DFT results

crystal & space group & theory & remark & mean electron mass [electron masses] \\
\hline
KHCl$_2$ & C2/c, No. 15 & r2SCAN+D3(BJ)-ATM & - & 0.47 \\
CaMgSe$_2$ & R3m, No. 160 & DFT (PBEsol) & - & 0.73 \\
Al$_2$CO & R$\bar{3}$m, No. 166 & HSE06 hybrid DFT & - & 0.30 \\
Ni$_2$TaPO$_7$ & Cm, No. 8 & HISS & not the ground state; doubtful & 2.36 \\
Ba3La3YO9 & R3 & DFT (PBEsol) & - & 0.53 \\
Na$_2$ThAs$_2$ & P$\bar{3}$m1, No. 164 & r2SCAN meta-GGA & - & 0.63 \\
Zr$_2$Pt$_2$GaSb & I$\bar{4}$2d, No. 122 & DFT-LDA & doubtful & 0.95 \\
Ba3Ta2O8 & R-3m & r2SCAN meta-GGA & - & 0.44 \\
In2Ga2Al3As7 & R3m & r2SCAN meta-GGA & - & 0.07 \\
Ca$_4$PTe$_2$Cl & I4/mmm, No. 139 & GLLB-SC & doubtful & 0.38 \\
K2AgIrCl6 & P-3m1 & DFT (PBEsol) & - & 1.14 \\
Al2S2Se & I41md & HSE06 hybrid DFT & - & 0.39 \\
MoTlOCl$_4$ & C2, No. 5 & rVV10 & - & 1.28 \\
BaPBiO6 & P312 & DFT (PBEsol) & - & 0.47 \\
Be2Zn4S5Se & P3m1 & DFT (PBEsol) & - & 0.21 \\
CdHgZn$_2$Se$_4$ & Cm, No. 8 & r2SCAN meta-GGA & - & 0.08 \\